{"compound": "unsupported (100) nanosheet of 8 cation layers taken from cubic rock-salt MgO (Fm-3m)", "system": "2×2 cell, with 4 HF taken up on each face per 35 Å² cell", "method": "r2SCAN+rVV10", "remark": "not checked against measurements; it may have no barrier to the lower form; sensitive to the arrangement of H; only metastable", "mean cation–anion bond length in cation layer 7 (numbered from the higher-vacuum-level side) [angstrom]": 2.088, "mean cation–anion bond length in cation layer 8 (numbered from the higher-vacuum-level side) [angstrom]": 2.040}
{"compound": "T-phase (P42/nmc) HfO2 (112) film with 8 layers of metal ions and vacuum on both sides", "system": "indexed on a 3.6 × 3.6 × 5.2 Å cell, with 2 × (O replaced by 2 F) on each face per 36 Å² cell", "method": "r2SCAN+rVV10", "remark": "not checked against measurements; it may have no barrier to the lower form; only metastable", "mean cation–anion bond length in cation layer 7 (numbered from the higher-vacuum-level side) [angstrom]": 2.130, "mean cation–anion bond length in cation layer 8 (numbered from the higher-vacuum-level side) [angstrom]": 2.015}